First-principles data

r²SCAN run on CaLa2S2F4 (I4/mmm), at 300 K finished: cutoff frequency for 50% of the phonon heat transport in 100 nm grains = 82 cm^-1, cutoff frequency for 90% of the phonon heat transport in 100 nm grains = 213 cm^-1
r²SCAN run on BaCe2CoS5 (I4/mcm) finished: dNN(Co–S) = 2.25 Å, dNN(Ce–S) = 2.81 Å, dNN(Ba–S) = 3.38 Å
r2SCAN + spin-orbit coupling run on trigonal BaCa2MgSi2O8 (P-3), electrons as charge carriers finished: maximum power factor per unit relaxation time (PF/τ) at 300 K = 2.9 ×10¹⁰ W/(m K² s), maximum power factor per unit relaxation time (PF/τ) at 600 K = 14 ×10¹⁰ W/(m K² s), maximum power factor per unit relaxation time (PF/τ) at 900 K = 26 ×10¹⁰ W/(m K² s)
r2SCAN+U and HSE06 run on monoclinic CaMn4O6 (P21) (remark: signs depend on the cell's orientation) finished: piezoelectric coefficient d34 = -1.9 pC/N, piezoelectric coefficient d36 = -2.7 pC/N